At the AM05 level, CdHg2Zn2S5 (R3m) shows an orientationally averaged effective hole mass (harmonic average) of 0.209 mₑ.
According to DFT (LDA), Cs2I4InTl (P2/m, no. 10) (remark: doubtful) has an orientationally averaged effective hole mass (harmonic average) of 0.984 mₑ.
According to DFT (PBEsol), CdSSeTe4Zn5 (Cm, no. 8) has an orientationally averaged effective hole mass (harmonic average) of 0.236 mₑ, a Voigt–Reuss–Hill shear modulus of 22.57 GPa, an E_VRH of 59.26 GPa, a highest phonon frequency at q = 0 for the cell used in the calculation of 295.4 cm⁻¹, an alloy formation enthalpy from the Cm parent compounds CdZn5SSe5 and CdZn5STe5 of 9.756 meV per atom and a VRH Poisson's ratio of 0.313.
According to DFT (r2SCAN), KNaAsH (P3m1) has an orientationally averaged effective hole mass (harmonic average) of 0.921 mₑ.
According to GFN1-xTB (tight binding), B7NP6 (I-4m2, no. 119) has an orientationally averaged effective hole mass (harmonic average) of 0.297 mₑ.
At the r2SCAN+D3(BJ)-ATM level, GaO3Y (R32, no. 155) (remark: doubtful) shows an orientationally averaged effective hole mass (harmonic average) of 2.013 mₑ.
At the DFT (r2SCAN) level, KNa2P (Pmmn, no. 59) (remark: doubtful) shows an orientationally averaged effective hole mass (harmonic average) of 0.471 mₑ.
At the r2SCAN+rVV10 level, Ag3C6Cs2K (C2/m, no. 12) shows an orientationally averaged effective hole mass (harmonic average) of 0.996 mₑ.
According to DFT (PBEsol), GaK3O8P2 (C2/m, no. 12) (remark: doubtful) has an orientationally averaged effective hole mass (harmonic average) of 1.935 mₑ.
According to DFT (r2SCAN), InGa3Al2P6 (C222) has an orientationally averaged effective hole mass (harmonic average) of 0.312 mₑ.
At the DFT (r2SCAN) level, AgGa2LiSe3Te (P1, no. 1) shows an orientationally averaged effective hole mass (harmonic average) of 0.410 mₑ.
At the DFT (r2SCAN) level, Al2N6Sc3Y (P-3m1, no. 164) shows an orientationally averaged effective hole mass (harmonic average) of 0.445 mₑ.
According to DFT (LDA), As4Ga2MgSn (I-42m, no. 121) (remark: doubtful: the gap is so narrow that the bands may be inverted) has an orientationally averaged effective hole mass (harmonic average) of 0.058 mₑ.
According to vdW-DF2, F8MgSb2 (C2/m, no. 12) has an orientationally averaged effective hole mass (harmonic average) of 1.984 mₑ.
According to DFT (LDA), TlSrSCl (R3m) has an orientationally averaged effective hole mass (harmonic average) of 0.571 mₑ.
According to r2SCAN-L, N2OTaY (Ima2, no. 46) has an orientationally averaged effective hole mass (harmonic average) of 1.599 mₑ.
At the r2SCAN+D3(BJ) level, SrMg2F6 (P-31m) shows an orientationally averaged effective hole mass (harmonic average) of 5.717 mₑ.
At the DFT (r2SCAN) level, Zn3BiI3 (Pm) shows an orientationally averaged effective hole mass (harmonic average) of 0.152 mₑ.
According to DFT (PBEsol), Al2BaSe6Si (P1, no. 1) (remark: doubtful) has an orientationally averaged effective hole mass (harmonic average) of 0.891 mₑ.
According to DFT (r2SCAN), Y3Sc2InN6 (Cmmm) has an orientationally averaged effective hole mass (harmonic average) of 0.365 mₑ, a Voigt–Reuss–Hill shear modulus of 127.7 GPa, an E_VRH of 309.4 GPa, a VRH Poisson's ratio of 0.211 and a longitudinal acoustic velocity (polycrystalline average) of 7.790 km s⁻¹.
According to HSE06+D3(BJ), As2OSe2 (C2/m, no. 12) (remark: doubtful) has an orientationally averaged effective hole mass (harmonic average) of 0.548 mₑ.
At the PBEsol+D3(BJ) level, Mg2STe2Zn (Imm2, no. 44) shows an orientationally averaged effective hole mass (harmonic average) of 0.373 mₑ.
At the DFT (LDA) level, Cs4H4SSe2Te (Cm, no. 8) (remark: doubtful) shows an orientationally averaged effective hole mass (harmonic average) of 0.865 mₑ.
According to DFT (r2SCAN), Pb2SnF8 (C2/m) (remark: doubtful) has an orientationally averaged effective hole mass (harmonic average) of 1.977 mₑ.